Q: What does PET-OMat-S+D3(BJ) (machine-learned potential) give for iridium on the tin site in SnS2 (stannic sulfide) (I41/amd, No. 141) (1 out of 8)?
A: The substitutional energy is 0.18 eV.

Task: estimate the r2SCAN+rVV10 result for Sn substituting for Ni in hcp Ni (P63/mmc) (1 in 36) (remark: doubtful: it includes the strain energy of another functional's geometry).
Answer: substitutional energy 0.06 eV